DFT results

crystal  space group  method  result  experimental value
Tl2Sb4S  R-3m  r2SCAN+rVV10  crystallographic density D<sub>x</sub> 6.74 g cm⁻³; cohesive energy 2.85 eV per atom; N(E<sub>F</sub>) 0.125 per eV per atom  -
KTi2F7  No. 139  r2SCAN+U  crystallographic density D<sub>x</sub> 3.49 g cm⁻³; ΔE vs. competing phases 54 meV/atom  -
FeGeTe<sub>3</sub>  Pmn2<sub>1</sub>  r2SCAN+rVV10  crystallographic density D<sub>x</sub> 7.13 g cm⁻³; ΔE vs. competing phases 46 meV/atom; cohesive energy 3.34 eV per atom; N(E<sub>F</sub>) 0.02 per eV per atom  -
SrAgAl  Pmma  DFT-r2SCAN  crystallographic density D<sub>x</sub> 4.87 g cm⁻³; ΔE vs. competing phases 0 meV/atom; cohesive energy 3.05 eV per atom; N(E<sub>F</sub>) 0.39 per eV per atom  -
La<sub>2</sub>AlSe<sub>5</sub>  P2<sub>1</sub>/m  r2SCAN+rVV10  crystallographic density D<sub>x</sub> 5.36 g cm⁻³; ΔE vs. competing phases 18 meV/atom; cohesive energy 5.02 eV per atom  -
C<sub>2</sub>F<sub>4</sub>  P2<sub>1</sub>/c  optB86b-vdW  crystallographic density D<sub>x</sub> 2.19 g cm⁻³; ΔE vs. competing phases 392 meV/atom  -
In<sub>2</sub>TeS<sub>5</sub>  Cm  r2SCAN+rVV10  crystallographic density D<sub>x</sub> 4.44 g cm⁻³; ΔE vs. competing phases 35 meV/atom; cohesive energy 3.35 eV per atom  -
Be<sub>5</sub>SiP<sub>2</sub>  I-4m2  r2SCAN+rVV10  crystallographic density D<sub>x</sub> 2.19 g cm⁻³; cohesive energy 4.01 eV per atom  -
BiCuO<sub>2</sub>F  P4mm  DFT-r2SCAN  crystallographic density D<sub>x</sub> 7.78 g cm⁻³; ΔE vs. competing phases 66 meV/atom; cohesive energy 3.96 eV per atom  -
EuTiCr<sub>3</sub>As<sub>5</sub>  R-3m  DFT-r2SCAN  crystallographic density D<sub>x</sub> 6.49 g cm⁻³; ΔE vs. competing phases 9 meV/atom; cohesive energy 3.90 eV per atom; N(E<sub>F</sub>) 0.41 per eV per atom  -
monoclinic NbTe<sub>2</sub>  C2/m  r2SCAN+rVV10  crystallographic density D<sub>x</sub> 7.08 g cm⁻³; cohesive energy 4.46 eV per atom; N(E<sub>F</sub>) 0.391 per eV per atom  density 7.37 g/cm³ (monoclinic, distorted octahedral)
Th<sub>3</sub>SeS<sub>2</sub>  P-3m1  DFT (LDA)  crystallographic density D<sub>x</sub> 10.04 g cm⁻³; ΔE vs. competing phases -2 meV/atom; N(E<sub>F</sub>) 0.71 per eV per atom  -
In3NbS6  Imm2  r2SCAN+rVV10  crystallographic density D<sub>x</sub> 4.70 g cm⁻³; ΔE vs. competing phases 16 meV/atom; cohesive energy 4.22 eV per atom; N(E<sub>F</sub>) 0.04 per eV per atom  -
VCrMn<sub>4</sub>Ge<sub>2</sub>C<sub>2</sub>  Amm2  DFT-r2SCAN  crystallographic density D<sub>x</sub> 6.90 g cm⁻³; ΔE vs. competing phases 86 meV/atom; cohesive energy 4.56 eV per atom; N(E<sub>F</sub>) 0.42 per eV per atom  -
Bi2ZnZrO6  P21/c  r2SCAN+rVV10  crystallographic density D<sub>x</sub> 8.56 g cm⁻³; ΔE vs. competing phases 46 meV/atom; cohesive energy 5.09 eV per atom  -
BaCr<sub>2</sub>SnS<sub>5</sub>  P-1  DFT-r2SCAN  crystallographic density D<sub>x</sub> 3.88 g cm⁻³; ΔE vs. competing phases 25 meV/atom; cohesive energy 4.25 eV per atom  -